CH3OH* + F* → CH3O* + HF* step on the (100) surface of Ir | r2SCAN+rVV10//rev-vdW-DF2 (remark: not checked against measurements) | ΔrE for separately adsorbed species: 0.11 eV
dissociation of adsorbed CHOH into adsorbed HCO and H on Rh(100) | RPBE//rev-vdW-DF2 (remark: not checked against measurements) | ΔrE for separately adsorbed species: -0.46 eV
H-covered Si(110), reaction H* + H* → H2(g) (recombinative desorption) at two top atoms that face each other across a trough (Si-H and Si-H), 1.25 nm² cell | HSE06-D3(BJ)//r2SCAN+rVV10 (remark: not checked against measurements) | reaction energy ΔEr to the isolated products: 2.32 eV | ΔE(ads. products), pre-desorption reaction energy: 2.27 eV | energy needed to release the adsorbed product into the gas phase: 0.05 eV